rev-vdW-DF2//r2SCAN+rVV10 run on OH-covered m-HfO2(001) with 7.6 nm⁻² bridge-bonded OH, after one-for-one F-for-OH exchange of 7.6 OH nm⁻², reaction OH(surface) + HF(g) → F(surface) + H2O(g), lateral cell area of 1.05 nm² (remark: not checked against measurements) finished: mean reaction energy (from zero up to this coverage) = -0.34 eV, mean reaction energy (from 5.7 per nm² up to this coverage) = -0.32 eV
rev-vdW-DF2//r2SCAN+rVV10 run on initially bare rutile TiO2(110), after adsorbing 0.9 HCl per nm², reaction HCl(g) → HCl(surface, split or whole), 1.15 nm² cell (remark: not checked against measurements; sensitive to the slab's thickness) finished: mean reaction energy (from zero up to this coverage) = -1.33 eV
HSE06//r2SCAN+rVV10 run on initially bare α-Al2O3(0001), after replacing 0.7 O per nm² by 2 Br each, reaction O(surface) + Br2(g) → 2 Br(surface) + 1/2 O2(g), 1.37 nm² cell (remark: not checked against measurements) finished: mean reaction energy (from zero up to this coverage) = -0.12 eV
r2SCAN+rVV10 run on initially clean Ag(100) after adsorption of 6.0 Br atoms per nm², reaction HBr(g) → Br(surface) + 1/2 H2(g), lateral cell area of 1.33 nm² (remark: this method missed its lab check) finished: mean reaction energy (from zero up to this coverage) = -1.52 eV
r2SCAN+rVV10 run on hydroxylated rutile SnO2(110), with 4.7 terminal OH and 4.7 bridging OH per nm², after replacing 0.8 OH per nm² by F, reaction OH(surface) + HF(g) → F(surface) + H2O(g), lateral cell area of 1.29 nm² (remark: not checked against measurements; sensitive to the slab's thickness) finished: mean reaction energy (from zero up to this coverage) = -0.23 eV
r2SCAN+rVV10 run on initially bare amorphous InGaZnO4 slab with 7.7 O/nm² removed and 2 Cl added in place of each, reaction O(surface) + 2 HCl(g) → 2 Cl(surface) + H2O(g), lateral cell area of 1.16 nm² (remark: not checked against measurements; a rebuilt layer, which a real surface needn't reach; one patch of a glass that a learned potential made) finished: mean reaction energy (from zero up to this coverage) = -1.84 eV, mean reaction energy (from 6.0 per nm² up to this coverage) = -1.14 eV
r2SCAN+rVV10 run on initially clean Cu(100) after adsorption of 1.0 O atoms per nm², reaction 1/2 O2(g) → O(surface), lateral cell area of 1.01 nm² (remark: this method missed its lab check) finished: mean reaction energy (from zero up to this coverage) = -2.31 eV
RPA@PBEsol//r2SCAN+rVV10 run on AlN(10-10), with one NH2 on each top Al and one H on each top N, after replacing 4.3 NH2 per nm² by Cl, reaction NH2(surface) + HCl(g) → Cl(surface) + NH3(g), 0.93 nm² cell (remark: not checked against measurements) finished: mean reaction energy (from zero up to this coverage) = -0.98 eV
RPBE//r2SCAN+rVV10 run on initially clean Al(111) after adsorption of 7.3 F atoms per nm², reaction HF(g) → F(surface) + 1/2 H2(g), lateral cell area of 0.83 nm² (remark: r2SCAN+rVV10 missed its lab check; a rebuilt layer, which a real surface needn't reach) finished: mean reaction energy (from zero up to this coverage) = -1.39 eV
HSE06//r2SCAN+rVV10 run on Si(110), each top Si atom capped by one H, after adsorption of 3.2 HCl nm⁻², reaction HCl(g) → HCl(surface, split or whole), lateral cell area of 1.25 nm² (remark: r2SCAN+rVV10 missed its lab check on metals; a rebuilt layer, which a real surface needn't reach) finished: mean reaction energy (from zero up to this coverage) = -0.42 eV, mean reaction energy (from 2.4 per nm² up to this coverage) = -0.11 eV
rev-vdW-DF2//r2SCAN+rVV10 run on F-covered InP(110) at a coverage of 4.1 F atoms/nm², starting from the clean surface, reaction HF(g) → F(surface) + 1/2 H2(g), lateral cell area of 1.47 nm² (remark: r2SCAN+rVV10 missed its lab check on metals; a rebuilt layer, which a real surface needn't reach) finished: mean reaction energy (from zero up to this coverage) = -0.57 eV
rev-vdW-DF2//r2SCAN+rVV10 run on one-layer-thick MoS2 with 0.7 × 10¹⁴ S atoms/cm² each replaced by 2 O, reaction S(surface) + 2 H2O(g) → 2 O(surface) + H2S(g) + H2(g), lateral cell area of 1.40 nm² (remark: not checked against measurements) finished: mean reaction energy (from zero up to this coverage) = 2.98 eV
RPBE//r2SCAN+rVV10 run on initially clean W(110) after adsorption of 14.2 O atoms per nm², reaction H2O(g) → O(surface) + H2(g), lateral cell area of 0.85 nm² (remark: r2SCAN+rVV10 missed its lab check) finished: mean reaction energy (from zero up to this coverage) = -1.18 eV
RPBE//r2SCAN+rVV10 run on Cl-substituted hydroxylated MgO(111) (13.1 bridging OH/nm² before substitution, 9.8 OH/nm² replaced), reaction OH(surface) + 1/2 Cl2(g) → Cl(surface) + 1/2 O2(g) + 1/2 H2(g), lateral cell area of 0.92 nm² (remark: not checked against measurements; a rebuilt layer, which a real surface needn't reach; this coverage is unstable against its neighbours, or a lower structure was missed) finished: mean reaction energy (from zero up to this coverage) = 1.67 eV
r2SCAN+rVV10 run on 4H-SiC(0001), with one H on each top Si atom, after adsorbing 6.1 HCl per nm², reaction HCl(g) → HCl(surface, split or whole), lateral cell area of 0.98 nm² (remark: this method missed its lab check on metals; a rebuilt layer, which a real surface needn't reach; on the hexagonally stacked one of this polytype's two terraces) finished: mean reaction energy (from zero up to this coverage) = -0.42 eV, mean reaction energy (from 4.1 per nm² up to this coverage) = -0.05 eV
r2SCAN+rVV10 run on rearranged form of bare C54-TiSi2(001), after adsorbing 0.6 Cl per nm², reaction HCl(g) → Cl(surface) + 1/2 H2(g), lateral cell area of 1.57 nm² (remark: not checked against measurements; a rebuilt layer, which a real surface needn't reach) finished: mean reaction energy (from zero up to this coverage) = -1.96 eV